Cs$_2$HgO$_2$ (#139), neutral vacant O site, -2% biaxial (001) strain, 25-atom supercell, elemental reference states by MACE-MPA-0 (machine-learned potential) → formation energy 2.5 eV
ordered In$_{0.5}$Ga$_{0.5}$Se, neutral vacant Ga site in a sheet, supercell size: 32 atoms, reference: pure elements by MACE-MPA-0 (machine-learned potential) → formation energy 1.9 eV
9R-ZnS, neutral vacant Zn site (site 1 of 3), supercell of 24 atoms, under sulfur-rich conditions by DFT-LDA → formation energy 2.1 eV
Ga$_7$PAs$_4$Sb$_2$ (#8), neutral As on the Ga site (site 5 of 7), supercell size: 42 atoms, reference: pure elements by DFT (PBEsol) → formation energy 2.0 eV
NbP$_2$ (#12), neutral vacant P site (4-fold site), supercell of 36 atoms, under phosphorus-rich conditions by SevenNet-l3i5 (machine-learned potential) → formation energy 2.1 eV
Ti$_2$Pt$_2$GeSi (#160), neutral vacant Ti site (site 1 of 2), supercell size: 24 atoms, reference: pure elements by DFT (PBE) (remark: doubtful: it includes the strain energy of another functional's geometry) → formation energy 4.3 eV
ordered Sc$_{0.5}$Al$_{0.5}$N (#123), neutral N self-interstitial, supercell size: 32 atoms, reference: pure elements by DFT (PBE) (remark: doubtful: it includes the strain energy of another functional's geometry) → formation energy 1.9 eV
Mg$_2$GeSiN$_4$ (#82), neutral vacant Si site, supercell size: 40 atoms, reference: pure elements by MACE-MPA-0 (machine-learned potential) → formation energy 12.2 eV
4Ha-NbSe$_2$, neutral vacant Se site (site 1 of 4), supercell of 36 atoms, under selenium-rich conditions by PBE+D3(BJ) → formation energy 2.8 eV
LaAgO2 (R-3m), neutral O vacancy, 28-atom cell, from the pure elements by SevenNet-l3i5 (machine-learned potential) → formation energy 4.0 eV
GeSiN$_2$O (#8), neutral Si self-interstitial, supercell size: 30 atoms, reference: pure elements by PBEsol+D3(BJ) (remark: doubtful: it includes the strain energy of another functional's geometry) → formation energy 2.8 eV
Zn2SSe (P3m1), neutral S vacancy (site 1 of 3), 48-atom cell, from the pure elements by DFT (PBE) (remark: doubtful: it includes the strain energy of another functional's geometry) → formation energy 3.2 eV
TaWMo$_2$S$_8$ (#25), neutral Ta self-interstitial, supercell size: 24 atoms, reference: pure elements by PET-MAD-S 1.6 (machine-learned potential) (remark: doubtful: it includes the strain energy of another functional's geometry) → formation energy 0.0 eV
TiTaNbC$_3$ (#156), neutral vacant Ta site, supercell size: 24 atoms, reference: pure elements by PBE+rVV10L (remark: doubtful: it includes the strain energy of another functional's geometry) → formation energy 5.6 eV
WP (#187), neutral W self-interstitial, supercell of 36 atoms, under tungsten-rich conditions by optB88-vdW (remark: doubtful: it includes the strain energy of another functional's geometry) → formation energy 9.6 eV
chalcopyrite AgInTe$_2$, neutral Te on the In site, supercell size: 32 atoms, reference: pure elements by r2SCAN meta-GGA (remark: doubtful) → formation energy 2.9 eV
InGaAlN$_3$ (#156), neutral vacant N site (next to 3 Al and 1 Ga), supercell size: 36 atoms, reference: pure elements by SevenNet-l3i5+D3(BJ) (machine-learned potential) → formation energy 5.2 eV
trigonal Te (#152), neutral Li at an interstitial site, supercell size: 27 atoms, reference: pure elements by PBE+D3 (remark: doubtful: it includes the strain energy of another functional's geometry) → formation energy -0.7 eV
HfTi$_2$N$_3$ (#71), neutral Hf on the Ti site, supercell size: 30 atoms, reference: pure elements by DFT (PBE) → formation energy 0.1 eV
Ca$_2$NBr (#166), neutral vacant N site, biaxially strained by +2.25% in the (0001) plane (ordered-cell indices), supercell of 28 atoms, chemical potentials of the pure elements by DFT (PBEsol) → formation energy 3.6 eV
InGa2As2Sb (P3m1), neutral In-on-As antisite (next to 3 Ga and 1 In), 24-atom cell, from the pure elements by DFT (PBE) (remark: doubtful: it includes the strain energy of another functional's geometry) → formation energy 2.1 eV
Mg$_2$GeSiO$_6$ (#146), neutral Ge on the Si site, supercell size: 40 atoms, reference: pure elements by DFT (PBEsol) (remark: doubtful) → formation energy 3.1 eV
ScPtIn (#157), neutral In on the Sc site, supercell size: 27 atoms, reference: pure elements by DFT (PBEsol) → formation energy 1.7 eV
ordered Sn$_{0.375}$Si$_{0.625}$ (#1), neutral vacant Si site (site 1 of 5), supercell of 32 atoms, under silicon-rich conditions by DFT (PBE) (remark: doubtful: it includes the strain energy of another functional's geometry) → formation energy -0.3 eV